compound	space group	case	functional	volume [Å³ per atom]
ScTiP₂	#166	P = 10 GPa	HSE06 hybrid DFT	15.6
CuGaSTe	#164	-	r²SCAN+D3(BJ)	22.9
In₃Ga	#221	-	DFT-LDA	22.8
Ru₂C	#58	-	PET-MAD-S 1.6 (machine-learned potential)	11.3
CSi₃	#63	-	r2SCAN meta-GGA	14.9
HfZn3	Pm-3m	-	SOGGA	15.5
Ga₄P₂AsSb	#156	uniaxial [11̄00] strain of -2%	DFT (PBEsol)	22.5
MgIr₂Ga	#123	(100) in-plane biaxial strain of -0.75%	r²SCAN+rVV10	13.8